Calculated properties

compound & symmetry & system & functional & result \\
\hline
ZnInAsTe & Pmn2_1 & start: HSE06 & G0W0@HSE06 (with r2SCAN's spin-orbit coupling added) & lowest direct HSE06+G0W0 bandgap with SOC 1.31 eV; G0W0+SOC offset of the lowest direct gap above the band gap (HSE06 starting point) 0.00 eV \\
HfZr4N5 & I4/m & - & r²SCAN & formation enthalpy -1.93 eV per atom \\
Y2CoRuGa2 & Pmc2_1 & - & r²SCAN & maximum on-site magnetic moment 1.46 μB; μ_0M_s 0.00 T; spin polarization ratio at the Fermi energy (absolute value) 0.00 %; energy of the lowest non-ferromagnetic order relative to the ferromagnetic state -36 meV per magnetic atom \\
Ba5Ir2O12 & R-3m & - & HSE & calculated band gap 1.06 eV \\
Ba2Sb & I4/mmm & - & GGA-PBEsol & incompressibility 25 GPa \\
BaSrSi2N4 & Pbcm & - & r2SCAN+rVV10 & formation enthalpy -1.45 eV per atom \\
Ag2SiTe3 & Cc & - & r²SCAN & formation enthalpy -0.10 eV per atom \\
Mn4Al5Bi & P4/nmm & - & r²SCAN & formation enthalpy -0.23 eV per atom \\
CsCdAs & P-6m2 & - & r2SCAN+rVV10 & formation energy of the most stable exchange antisite pair 1.82 eV \\
KCuZrSe3 & Cmcm & - & GGA-PBEsol & D_calc 5.08 g cm⁻³; energy relative to competing phases -54 meV per atom \\
Ba2IrO4 & I4/mmm & element: H & r²SCAN & mean hydrogen binding energy at interstitial sites 0.54 eV; ΔV/V0 on H insertion 15.2 % \\
NaAlC & P4/nmm & - & r²SCAN & volume 13.2 A^3/atom \\
SrCu2SiSe4 & I-42m & - & r²SCAN & D_calc 5.06 g cm⁻³; energy relative to competing phases 47 meV per atom; cohesive energy 3.88 eV per atom \\
In10Ga4Se21 & P31c & - & r2SCAN+rVV10 & net magnetic moment μ 0.00 μ_B/atom \\
Pd29Se4 & P4mm & - & LDA & net magnetic moment μ 0.00 μ_B/atom \\
Ag11Be2Al11Te24 & C2 & - & HSEsol & calculated band gap 2.11 eV \\
SrLaInSeS3 & Pnma & - & r2SCAN+rVV10 & volume 24.8 A^3/atom \\
AgCdZnAlS4 & I-4 & - & r2SCAN+rVV10 & volume 21.4 A^3/atom \\
potassium bismuthate & R-3 & - & r2SCAN+rVV10 & formation enthalpy -1.34 eV per atom \\
ZrRhAs & Pnma & (112) face & r²SCAN & workfunction 4.20 eV \\
Bi2Fe4O9 & Pbam & (001) face & r²SCAN & γ_surf 0.96 J/m² \\
BaSc4OsIrIn & Cmcm & (010) face & r2SCAN+rVV10 & γ_surf 0.30 J/m² \\
La2NiC & Cmcm & - & LDA & incompressibility 82 GPa \\
AuMo2N3 & P-6m2 & - & r²SCAN & net magnetic moment μ 0.00 μ_B/atom \\
TaW17TcS35 & Cm & - & r2SCAN+rVV10 & net magnetic moment μ 0.00 μ_B/atom \\
CdBeS2 & Pna2_1 & - & r2SCAN+rVV10 & calculated band gap 3.03 eV \\
SnTa2O6 & Pnma & - & HSE & net magnetic moment μ 0.00 μ_B/atom \\
PdAuSb3 & Pm & - & r²SCAN & shear modulus G 17 GPa; tensile modulus 48 GPa \\
Sr2GaCrO6 & Fm-3m & - & r2SCAN+U & net magnetic moment μ 0.10 μ_B/atom \\
Ni6CuGe & Fm-3m & (331) face & r²SCAN & γ_surf 2.14 J/m² \\
RbKSi2 & P-42c & - & r²SCAN & volume 33.2 A^3/atom \\
Sr2Pb5Cu2S8 & P-1 & - & DD-r2SCANH with spin-orbit coupling & difference between the lowest direct and fundamental band gaps (E_dir − Eg) in DD-r2SCANH 0.19 eV \\